DFT results

r2SCAN predicts that an O atom (bonded to 3 Ga; 3.80 Å from the defect) at an O vacancy holding two H (charge +2; as one H on metal and a hydroxyl; the missing O was bonded to 2 Ga and 1 Zn; nearest metals Ga at 1.8 Å, Ga at 1.9 Å, Zn at 2.6 Å, Ga at 2.9 Å and Ga at 3.7 Å) in amorphous In-Ga-Zn oxide (In:Ga:Zn = 1:4:1) (remark: such values missed their lab check; a learned potential made the glass) has a ¹⁷O C_Q of 5.74 MHz and an EFG asymmetry parameter η of 0.19.

HSE06 on r²SCAN geometries gives an O atom (bonded to 2 In and 2 Zn; to 2 In and 1 Zn without the defect; 3.05 Å from the defect) at an O vacancy holding one H (charge -1; as H on metal; the missing O was bonded to 3 In and 1 Zn; nearest metals In at 1.9 Å, In at 2.1 Å, In at 2.6 Å, Zn at 2.7 Å and In at 2.9 Å) in amorphous InZnO_x (In/Zn = 2/1) (remark: such values missed their lab check; a learned potential made the glass; it may ionize in a larger cell; metals trap two of the electrons, and in HSE06 such forms are almost never as stable as charge +1) a ¹⁷O C_Q of 4.06 MHz.

r2SCAN gives an O atom (bonded to 1 In, 1 Ga and 1 Zn; 3.40 Å from the defect) at an O vacancy holding one H (charge +1; as H on metal; the missing O was bonded to 2 In and 2 Ga; nearest metals Ga at 1.9 Å, In at 2.3 Å, Ga at 2.5 Å, In at 2.8 Å and Ga at 3.6 Å) in amorphous multicomponent oxide with In, Ga and Zn cations in a mole ratio of 2:3:1 (remark: such values missed their lab check; a learned potential made the glass) a ¹⁷O C_Q of 4.64 MHz and an EFG asymmetry parameter η of 0.32.

LAK on r²SCAN geometries predicts that an O atom (bonded to 3 In; 2.64 Å from the defect) at an O vacancy holding one H (charge -1; as H on metal; the missing O was bonded to 3 In; nearest metals In at 1.7 Å, In at 1.9 Å, In at 2.2 Å, In at 3.3 Å and In at 3.7 Å) in amorphous In2O3 (remark: such values missed their lab check; a learned potential made the glass; the structure isn't a minimum in HSE06; it may ionize in a larger cell; metals trap two of the electrons, and in HSE06 such forms are almost never as stable as charge +1) has a ¹⁷O C_Q of 3.96 MHz.